Simulation summary

HSE06 on r2SCAN geometries run on reduced-density amorphous InGaZnO4 (ρ = 5.53 g cm⁻³), H atom (neighbours Ga at 1.66 Å (which has 3 O), In at 1.92 Å (5 O); nearest O at 2.65 and 2.83 Å) at an O vacancy holding one H (charge +1; as H on metal; the missing O was bonded to 2 In and 1 Ga; nearest metals Ga at 2.0 Å, In at 2.1 Å, In at 2.7 Å, Ga at 3.0 Å and Zn at 3.3 Å) (remark: such values missed their lab check, which had only other elements; a learned potential made the glass) finished: C_Q (e²qQ/h) of ²H = 0.068 MHz, electric-field-gradient (EFG) asymmetry η = 0.37